DFT results

Within r2SCAN+rVV10, an inhibitor layer of phenylphosphonic acid (bound by PhPO3H2 → PC6H6O3* + ½ H2) on clean Cu(111) surface (in-plane cell area 1.48 nm², areal density of 0.7 molecules/nm²) is found to have an average length of the O–Cu bonds anchoring the molecules to the surface of 1.99 Å, a mean charge of a molecule's largest adsorbed fragment from Bader analysis of -0.67 e and a Δμ per cell vs. the uninhibited surface (positive for positive end outward) of 0.50 e Å.